First-principles data

Task: estimate the PBEsol+SOC result for WMnN₂ (space group P6₃/mmc).
Answer: density of states within about 0.2 eV of the Fermi level 0.407 states/eV per atom, largest spin moment on one atom 2.366 μB and largest orbital moment on one atom, in size 0.028 μB

Q: What does DFT-LDA give for FeNi3S4 (space group P-43m)?
A: The density of states within about 0.2 eV of the Fermi level is 0.732 states/eV per atom and the largest spin moment on one atom is 0.002 μB.

Task: estimate the GGA-PBEsol result for SnCu₇ (space group Fm3̄m).
Answer: density of states within about 0.2 eV of the Fermi level 0.300 states/eV per atom

Q: What does GGA-PBEsol give for YRu (space group P63/mmc)?
A: The density of states within about 0.2 eV of the Fermi level is 0.428 states/eV per atom and the mean Fermi velocity is 6.461 10⁵ m/s.